Calculated properties

Task: estimate the B1WC result for In2AlGaS4 (#5) (remark: doubtful: it includes the strain energy of another functional's geometry).
Answer: enthalpy of mixing ΔH_mix from the P-1 end members InAlS2 and InGaS2 1.175 meV/atom